Computed values

[mBEEF] HfTaS2Se2 (P3m1), neutral Se vacancy (next to 3 Hf), 24-atom cell: N(E) within ~0.4 eV of E_F = 0.483 states/eV per atom
[r²SCAN+SOC] D019 InTi3, Sn atom occupying an In lattice site, 1 out of 6: N(E) within ~0.4 eV of E_F = 1.058 states/eV per atom
[r²SCAN+rVV10] tetragonal NiPt14V (#123), neutral Pt vacancy (site 4 of 5), 32-atom supercell: N(E) within ~0.4 eV of E_F = 1.074 states/eV per atom, spin polarisation of the electronic states near the Fermi level = -8.77 %, net spin magnetic moment per cell = 4.106 μ_B, largest on-site spin moment = 1.083 μ_B
[DFT-HSE06] Mg6CuGa2 (P-62m), neutral Mg vacancy (12-fold site), 27-atom cell: N(E) within ~0.4 eV of E_F = 0.321 states/eV per atom